First-principles data

With r2SCAN meta-GGA, we obtain for Ba3Sr2CaF6 (C2/m, no. 12) a mean Ca–neighbor distance (2 nearest neighbors) of 2.287 angstrom and a mean Sr–neighbor distance (2 nearest neighbors) of 2.411 angstrom.